Compound  Symmetry  System  Theory  Remark  Result
one F atom replacing one O atom in amorphous In-Ga oxide (In:Ga atomic ratio 2:1)  -  O site originally coordinated by Ga (1.90 Å) and two In (2.03, 2.18 Å), EF at the CBM, referenced to ½F2 and ½O2  DFT (r2SCAN)  a learned potential made the glass; not checked against measurements; one site in one model  defect formation energy, q = +1 -1.56 eV
α-cristobalite SiO2 (101) with silanol number αOH = 4.9 nm⁻² (single silanols)  -  Mo atom (in Cl3H3MoN2; bonded to N and 3 Cl, and to O of the surface) of the adsorbed product of the step O-MoCl4* + N2H4 → O-MoCl3(NHNH2)* + HCl (earlier: MoCl5 binds at O-H and loses Cl as HCl), at a coverage of 0.61/nm²  PBEsol ΔSCF on r2SCAN+rVV10 geometries  not checked against measurements; the product may have lower forms; about the mean of a spin-split line; functionals disagree widely; less sure for a transition metal in a compound  core-level Mo 3d5/2 binding-energy shift (relative to Mo bonded to 6 C in gaseous hexacarbonylmolybdenum) 1.78 eV
monoclinic InAl7N8  Cm  Gd-for-Al substitution (Gd_{Al}), ordered alloy, Wyckoff position 2a, coordinated by 4 N at an average distance of 1.91 Å  DD-RSH-CAM  -  most positive thermodynamically stable charge state 1 e; lowest stable charge state 0.00 e
w-GaN:La with La at 41.7% of cation sites  -  zero external stress, random alloy modelled by one Ga28La20N48 SQS  r2SCAN+rVV10  -  Ga effective coordination number 3.8; average bond length lav of Ga 1.979 Å; La effective coordination number 4.0; average bond length lav of La 2.388 Å; N effective coordination number 3.0; average bond length lav of N 2.042 Å
SiO2 layer on Si(110) (model no. 2)  -  Si dangling bond (backed by three Si, a centre of the Pb family) near the interface, located in Si, interface 1 at a distance of 1.2 Å  TASK  one site in one model; the same calculation in HSE06 failed its lab check  defect level (0/-1) above EV of silicon 0.81 eV
a-InGaZnO (In:Ga:Zn = 2:1:3)  -  O atom (bonded to 3 In and 1 Zn; 2.89 Å from the defect) at interstitial H (charge -1; as a hydroxyl; nearest metals Zn at 2.5 Å, Zn at 2.5 Å, Zn at 2.6 Å, In at 2.7 Å and In at 2.7 Å)  LAK on r2SCAN geometries  such values missed their lab check; a learned potential made the glass; metals trap two of the electrons, and in HSE06 such forms are almost never as stable as charge +1; includes a lasting rearrangement of the glass  C_Q (e²qQ/h) of ¹⁷O 3.28 MHz
the gas-phase oxidative addition CuI + NH3 → CuH(NH2)I  -  -  ωB97X-D3(BJ)  -  first reactant's Hirshfeld charge on copper 0.36 e; d(N–H) of the reacting bond in the second reactant 1.01 Å; N-H Mayer BO (reacting bond, reactant 2) 1.00; Hirshfeld charge on N in the second reactant -0.33 e
adsorbed B2H6 on clean NiAl(110)  -  associative (non-dissociative) adsorption at 1.08 nm⁻²  r2SCAN+rVV10  partly dissociated, with a bond stretched by over 18%; at best metastable, as a reacted form is lower in r2SCAN+rVV10  substrate deformation energy E_def,sub 0.40 eV; molecular deformation energy on adsorption 2.11 eV; adsorbate-surface interaction energy relative to the deformed fragments -2.82 eV; Ec^nl contribution to E_ads -0.24 eV
ZrSiO4  I41/amd  vacancy of Zr next to interstitial H, in its lowest form at each charge  DFT (r2SCAN)  not checked against measurements  relaxation volume at charge -3, Fermi level at the top of the valence band 8.8 Å^3; relaxation volume of the defect with charge -3, electron chemical potential at the CBM -4.4 Å^3; linear strain dependence of the formation energy under in-plane biaxial tension on (001), defect charge -3, Fermi level pinned at the valence band edge -72 meV/%; strain derivative of the defect formation energy for uniaxial stress along [100] (tensile strain positive), charge state -3, EF at the VBM, minimum over defect orientations -41 meV/%; formation energy change per unit tensile strain under [100] uniaxial stress, highest value over orientations, q = -3, EF at the valence band maximum -27 meV/%
bare monoclinic HfO2(-111) slab  -  recoil ejection of O from the surface, T = 0 K, cell area A = 1.31 nm², outward recoil ⊥ surface, O bound to 3 substrate Hf atoms, height −0.46 Å relative to the topmost atom  DFT (r2SCAN)  -  mean length of its O-Hf bonds to the surface (before the kick) 2.14 Å; Bader charge on the kicked O atom before the kick -1.31 e; mean Bader charge ⟨q_Hf⟩ of its bonding partners before the recoil 2.60 e
tetragonal LuNi2Si2  I4/mmm  -  DFT (r2SCAN)  not checked against measurements  combined area of the spin-up and spin-down Fermi surfaces 31.5 Å⁻²; ⟨vF⟩ 5.39 ×10⁵ m/s; g(EF), electronic density of states per atom at the Fermi level 0.634 states/(eV atom)
reaction Ti(CH3CH(CH3)O)4* + H* → Ti(CH3CH(CH3)O)3* + CH3CH(CH3)OH* on Si-terminated C49-TiSi2(021) (axes a < c < b)  -  -  r2SCAN+rVV10//rev-vdW-DF2  this method puts whole depositions too far uphill  reaction energy for separately adsorbed reactants and products 0.79 eV
Ge-Ge scission by H2O(l) (Ge model cluster: Ge(GeH3)(OH)2-GeH3)  -  3 additional explicit water molecules, pure water, associative mechanism  PBE0-D3(BJ)/SMD//B3LYP-D4  this method missed its lab check; the change with temperature is unreliable; ωB97M-V's barriers for Ge and SiGe are far above those from measured etch rates  log10 k (Eyring, per bond, k in s⁻¹, 80 °C, pure water) -7.8; log10 k (Eyring, per bond, k in s⁻¹, 160 °C, pure water) -5.7
CH3CH_ad → CH2CH_ad + H_ad on δ-Ni2Si (100) (Ni-terminated, axes b < a < c)  -  -  optB88-vdW//rev-vdW-DF2  the same calculation in rev-vdW-DF2 missed its lab check  activation energy from the adsorbed reactant 0.43 eV
w-ZnO:Be with Be at 4.17% of cation sites  -  zero external stress, random alloy modelled by one Zn46Be2O48 SQS  DFT (r2SCAN)  not checked against measurements  cell length a 3.211 Å; lattice constant c 5.177 Å
W(110) (clean surface)  -  O atom (in CH3O2S; bonded to S, and to W of the surface; one of 2 alike) of reacted MeSO3H (split into CH3O2S (on W) and OH (on W)), at a coverage of 0.88/nm²  r2SCAN ΔSCF on r2SCAN+rVV10 geometries  not checked against measurements; other products may be lower  core-level O 1s binding-energy shift (relative to O bonded to S in gaseous MeSO3H, after adding the adsorbate-free surface's work function) -2.20 eV; initial-state part of the O 1s shift (relative to O bonded to S in gaseous MeSO3H, after adding the adsorbate-free surface's work function) 1.35 eV; final-state (screening) part of the O 1s shift (relative to O bonded to S in gaseous MeSO3H, after adding the adsorbate-free surface's work function) -3.55 eV
a-InGaZnO4 at a low density of 4.75 g/cm³  -  In atom (neighbours O at 2.03, 2.10, 2.11 and 2.17 Å; nearest metal Zn at 2.95 Å; 2.18 Å from the defect) at an O vacancy (charge +1; the missing O was bonded to 3 In; nearest metals In at 2.2 Å, In at 2.3 Å, In at 3.0 Å, Zn at 3.2 Å and In at 3.7 Å)  HSE06 on r2SCAN geometries  not checked against measurements; a learned potential made the glass; this method's Ga and In couplings were 30 to 70% too small in two measured radicals; the isotropic part lacks core polarization; this form is never the stable one in HSE06  ¹¹⁵In Fermi contact hyperfine coupling 1588 MHz; ¹¹⁵In A-tensor principal value (smallest by absolute value) 1553 MHz; ¹¹⁵In A-tensor principal value (middle by absolute value) 1554 MHz; principal hyperfine parameter Aii of ¹¹⁵In (largest in magnitude) 1658 MHz
gaseous RuI(CO)  -  name: carbonyliodoruthenium  CCSD(T)//ωB97X-D3(BJ)  not checked against measurements; a ground state's spin is unsure  vertical ionization energy 8.54 eV; adiabatic ionization energy 8.11 eV; adiabatic electron affinity Eea 2.66 eV
the Σ41 (540)[001] symmetric tilt grain boundary in fcc Cu  -  -  RPBE  not checked against measurements; a lower structure may exist; may depend on the cell's size  W_sep 2.29 J m-2
gas-phase reaction Ti(tBu)(OMe)3 → Ti(OMe)3 + tBu  -  -  a collision-limit estimate on r2SCAN-D4//PBE0-D3(BJ)  not checked against measurements  log10 of an upper bound on the high-pressure rate constant in s⁻¹ at 200 °C -0.1; log10 of an upper bound on the high-pressure rate constant in s⁻¹ at 300 °C 3.8; log10 of an upper bound on the high-pressure rate constant in s⁻¹ at 400 °C 6.5
gas-phase dissociative electron attachment e⁻ + RhCp(py) → Rh(py)⁻ (rearranged) + Cp  -  py: pyridine  B2GP-PLYP-D3(BJ)//ωB97X-D3(BJ)  not checked against measurements  thermochemical threshold Eth(0 K) 3.09 eV
hexagonal NbN  P-6m2  Al_{i} diffusion  optB86b-vdW on r2SCAN geometries  not checked against measurements  migration energy in the (001) plane 2.97 eV; upper bound on the barrier to 3D long-range migration, Em 3.88 eV; transition-state solution energy of Al, highest saddle, vs. elemental bulk Al 10.59 eV
gas-phase reaction AlF3 → AlF2 + F  -  -  PBE0-D3(BJ)  not checked against measurements  ΔHr(T = 298 K) 616.8 kJ/mol; molar reaction entropy at 298 K, 1 bar 147 J/(mol K)
a 6-atom Ir cluster on Mo(110)  -  lowest form found, unreacted with the surface  RPBE  the same calculation in r2SCAN+rVV10 missed its lab check  island binding energy per atom with respect to well-separated adatoms (> 0 if bound) 0.17 eV; E_(N−1) + E1 − EN (adsorbed clusters and isolated adatom) 0.22 eV; ΔE per atom relative to bulk metal -0.33 eV; binding energy per atom relative to free atoms (positive = bound) 6.86 eV; energy to split into supported clusters of 4 and 2 atoms 0.58 eV; energy to split into supported clusters of 3 and 3 atoms 0.62 eV
aluminum- and cerium-doped Pca2_1 Hf0.5Zr0.5O2 with the two dopants on 6.25% and 3.12% of the cation sites respectively and 1.56% of the O sites vacant for charge compensation  -  zero external stress, random alloy modelled by one Zr15Hf14Al2CeO63 SQS  r2SCAN+rVV10  -  mass density ρ 7.889 g cm⁻³; effective polar-mode frequency 297 cm-1
stepped Si(001)-(2×1) with rebonded SB steps, H-terminated except at the reaction site  -  reaction SiH2Cl2(g) → SiH2Cl* + Cl* (dissociative adsorption) at the two atoms of the upper terrace's last dimer (bare Si and bare Si), surface supercell of 4.73 nm²  r2SCAN+rVV10  -  transition-state interatomic distance of the Si–Si bond made in the reaction 3.08 Å; d(Cl–Si) at the TS (bond formed) 2.44 Å; TS bond length of the Si–Cl bond that is cleaved 2.16 Å; lower bound on ν‡ (imaginary mode, absolute value) 59 cm-1
zinc-blende InSb  -  Ru-for-In substitution (Ru_{In})  DD-RSH-CAM  -  nearest-neighbour Ru–Sb distance, charge state 0 2.58 Å; displacement of Ru from the lattice site in charge state 0 0.02 Å
gas-phase dissociative ionization e⁻ + CH2(SiMe3)2 → (CH3)3SiCH2Si(CH2)(CH3)2⁺ (rearranged) + H + 2 e⁻  -  parent molecule: bis(trimethylsilyl)methane  CCSD(T)//ωB97X-D3(BJ)  not checked against measurements  thermochemical threshold Eth(0 K) 10.22 eV
wurtzite BeO  -  mean over all directions  r2SCAN + Boltzmann transport (3- and 4-phonon and isotope scattering)  not checked against measurements  lattice thermal conductivity at 300 K with a boundary scattering length of 20 nm 55.0 W/(m·K); lattice thermal conductivity at 300 K with a boundary scattering length of 100 nm 155 W/(m·K); lattice thermal conductivity at 300 K with a boundary scattering length of 1000 nm 292 W/(m·K)
gas-phase reaction Sc(Me-amd)Cp2 → ScHCp2 + CH3NC(CH3)NCH2  -  Me-amd: N,N'-dimethylacetamidinate  ωB97M(2)//PBE0-D3(BJ)  not checked against measurements  ΔHr(T = 298 K) 332.7 kJ/mol
the gas-phase reaction cod → cyclo[CCH2CH2CHCHCH2CH2CH] + H  -  cod: 1,5-cyclooctadiene  a collision-limit estimate on ωB97M(2)//PBE0-D3(BJ) with Lindemann falloff  not checked against measurements  upper bound on the rate constant as log10(k/s⁻¹), 300 °C, 100 Pa N2 -22.6
antipolar Pbca-Hf0.5Zr0.5O2 with 6.25% of the host cations replaced by aluminum and 1.56% of the oxygen sites left vacant to compensate  -  in-plane lattice fixed to the polar phase's (001) plane at -1% biaxial strain, most stable orientation of this phase, one Hf15Zr15Al2O63 special quasirandom structure  DFT (LDA)  not checked against measurements  relative energy with respect to the ferroelectric Pca2_1 film -6.8 meV per formula unit